{"compound": "ordered Mg0.25Cd1.75C", "space_group": "P-43m, no. 215", "method": "DFT-LDA", "remark": "doubtful: it includes the strain energy of another functional's geometry", "ΔH_mix relative to Mg2C (Fm-3m) and Cd2C (Fm-3m) [meV/atom]": -11.27}